At the r²SCAN+rVV10 and r²SCAN level, Sr14Sn3As12 (strontium tin arsenide) (space group R3, rhombohedral) shows an elastic tensor component C15 of 0.7 GPa.
At the r²SCAN+rVV10 and r²SCAN level, ordered MgSnAs1.5P0.5 (space group C2, monoclinic) shows an elastic tensor component C46 of 1.3 GPa.